Calculations on Sc₂ZrNiCu₂Ga₃ [Ima2] with SevenNet-0 (machine-learned potential) yield a Hill shear modulus of 18.30 GPa, a Young's modulus E in the Hill approximation of 51.92 GPa, a largest normal-mode wavenumber at the simulation cell's Brillouin-zone center of 205.9 cm⁻¹, an energy relative to the Amm2 ordering of 0.178 meV atom⁻¹, a polycrystalline Poisson's ratio ν (Hill average) of 0.418 and a longitudinal wave velocity of the polycrystalline aggregate of 4.474 km s⁻¹.